At the DLPNO-CCSD(T)/CBS//B3LYP-D4 plus ωB97M-V/SMD solvation level, the hydrolysis of the Si–Cl bond in SiH2(SiH3)–Cl (a cluster model of halogen-etched silicon) in aqueous solution (pure water, 3 explicit water molecules added, via the associative pathway) (remark: this method missed its lab check; no saddle was found, so a constrained structure stands in for it) shows a ΔG of TS1 for Si-O bond formation at 25 °C with respect to the separate reactants of 25.0 kJ mol⁻¹.
At the DD-r2SCAN level, the In_Si defect in diamond cubic Si in Fd-3m, #227 (N↑ − N↓ equivalent to 1 μB at q = 0 and 0 μB at q = -1) (remark: depends on the cell's size) shows a ΔQ (0/-1) of 0.57 amu^½ Å and a maximum displacement of any atom between the q = 0 and q = -1 geometries of 0.03 Å.
At the DFT (r2SCAN) level, an O atom (bonded to 3 In and 1 Ga; 3.93 Å from the defect) at an O vacancy (charge +2; the missing O was bonded to 2 In and 1 Ga; nearest metals In at 2.2 Å, In at 2.5 Å, Ga at 3.0 Å, Ga at 3.1 Å and In at 3.3 Å) in amorphous InGaZnO_x (In/Ga/Zn molar ratio 3/1/2) (remark: not checked against measurements; a learned potential made the glass; includes a lasting rearrangement of the glass; without the cell's charged background, about 0.2 eV higher per unit of positive charge; with the core hole its sign may differ) shows an O 1s XPS binding energy shift (initial-state approximation) referenced to the mean of all O sites in the defect-free film of 0.50 eV and an O 1s binding energy shift without final-state effects, relative to the same atom in the absence of the defect of 0.09 eV.
At the DFT (PBEsol) level, a single Pt adatom on Ru(0001), with a full layer of H in fcc hollows (including any reaction with the surface) (remark: the same calculation in r2SCAN+rVV10 missed its lab check; it reacts with the surface, and a lower structure may well be missing; the program warned about an electronic state) shows a binding energy relative to the free atom (positive = bound) of 4.83 eV.
At the DFT (r2SCAN) level, the 180° domain wall on (010) in polar orthorhombic (Pca21) ZrO2 (with the tetragonal pattern reversed and the polar layers shifted by half a cell, at -3% biaxial strain across the polar axis) (remark: not checked against measurements) shows a domain wall energy of 250.6 mJ/m², an energy barrier for collective wall migration by one step (O remains in its cation tetrahedron) of 200.6 mJ/m² and a polarization change across the domain wall, O staying in its cation tetrahedron of 125.6 μC/cm².
At the PBEsol ΔSCF on HSE06 geometries level, an O atom (bonded to 1 Al at 1.74 Å and 2 Hf at 2.07 to 2.12 Å; 2.3 Å from the defect's centre; 0.5 Å into the amorphous Al2O3 from the interface) at an O vacancy (charge 0; 1.9 Å into the amorphous Al2O3 from the interface) in a stack of amorphous HfO2 on amorphous Al2O3 (remark: atoms' shifts narrowly missed their lab check; one small model of the interface) shows an O 1s BE shift vs. the same atom without the defect of 0.15 eV, an initial-state O 1s binding energy shift relative to the same atom in the defect-free structure of 0.23 eV and a core-hole screening contribution to the O 1s shift with respect to the same atom in the absence of the defect of -0.08 eV.
According to rev-vdW-DF2, SiMe3(NEt2) adsorbed on TiN(111), with a full layer of O in the places of the next N, and H on one O in three (not dissociated, surface concentration 1.08E14 cm-2) (remark: not checked against measurements; an idealized termination) has an electronic adsorption energy ΔE_ads, exothermic negative of -1.09 eV.
According to PBE0-D3(BJ)//ωB97X-D3(BJ), the gas-phase ion-pair formation e⁻ + AsHMe → AsH⁻ + CH3⁺ + e⁻ (remark: not checked against measurements) has a thermochemical threshold Eth(0 K) of 11.47 eV.
At the B3LYP-D4/C-PCM level, the intermediate in the aqueous cleavage of the Si-Si bond of SiHF2-SiH3 (a cluster model of silicon) by HF (3 further explicit waters, etchant at 1 mol/L, associative path; at this point: adduct) shows a Si–Si distance to the leaving group of 2.352 Å.
At the DFT-LDA level, w-GaN with 2.08% As on the anion sublattice (variable-cell relaxation to zero stress, Ga48N47As supercell) (remark: not checked against measurements) shows a k_t² of 1.5 %.
At the PW6B95-D3(BJ)//ωB97X-D3(BJ) level, the reactant complex (RC) for the ligand-exchange reaction Pt(CH3)2(CO)2 + AlCl3 → Pt(CH3)Cl(CO)2 + Al(CH3)Cl2 in the gas phase (2S+1 = 1) (remark: not checked against measurements) shows a ΔH(298 K) relative to separated reactants of -75.7 kJ mol⁻¹.
According to RPBE on rescaled rev-vdW-DF2 geometries, a single O_Si defect in the first atomic layer of Co/Si-terminated CoSi2(110) (oxygen relaxes away from the ideal site) (remark: the same calculation in rev-vdW-DF2 missed its lab check on pure metals; metastable, as the impurity lies lower away from the site) has an O-for-Si substitutional energy with μ(O) = E(H2O, gas) − E(H2, gas) and μ(Si) = E(solid Si) per atom of 1.45 eV and an energy change on moving the impurity to this site from an equivalent site 3.8 Å below the surface of -1.62 eV.
At the B2GP-PLYP-D3(BJ)//ωB97X-D3(BJ) level, the gas-phase dissociative ionization e⁻ + MoCl(NH2) → MoCl + NH2⁺ + 2 e⁻ (remark: not checked against measurements) shows a thermochemical threshold Eth(0 K) of 14.51 eV.
At the hybrid DFT (HSE06) level, the V_Si defect in zircon-type ZrSiO4 (charge -1, spin 1/2, about C1 symmetry, nucleus: Zr with 8 O at 1.95 to 2.37 Å, 4.3 Å from the atom with the most spin) (remark: the state is in doubt; the isotropic part is numerically unsure by about 3 MHz; the isotropic part lacks core polarization) shows an isotropic ⁹¹Zr HFCC of -3.51 MHz.
According to harmonic transition-state theory on rev-vdW-DF2, the reaction CH3OH* → CH3O* + H* on Si-terminated C54-TiSi2(111) (remark: this method missed its lab check on barriers) has a lg(k_fwd/s⁻¹) at 200 °C of 10.1, a lg(k_fwd/s⁻¹) at 300 °C of 10.6, a lg(k_fwd/s⁻¹) at 400 °C of 10.9, a log10(k_rev/s⁻¹) at 300 °C, per site at unit coverages of 2.8 and a log10 of the reactive sticking probability at 300 °C of -2.0.
According to LAK on r2SCAN geometries, an O atom (bonded to 1 In, 1 Ga and 2 Zn; 3.69 Å from the defect) at interstitial H (charge +1; as a hydroxyl; nearest metals Ga at 2.3 Å, Zn at 2.5 Å, Zn at 2.7 Å, In at 2.8 Å and In at 3.5 Å) in non-crystalline InGaZnO4 formed by cooling at 270 kelvin per picosecond (remark: such values missed their lab check; a learned potential made the glass; includes a lasting rearrangement of the glass) has a ¹⁷O NMR quadrupolar coupling parameter C_Q of 2.69 MHz.